First-principles data

CsLiZnO2 in I-4m2
functional: LDA
C33: 103.9 GPa
C44: 19.01 GPa
isotropic Poisson ratio (VRH): 0.279
longitudinal wave velocity of the polycrystalline aggregate: 4.555 km/s
polycrystalline transverse sound velocity: 2.523 km/s
Debye temperature from elastic wave velocities: 346.2 K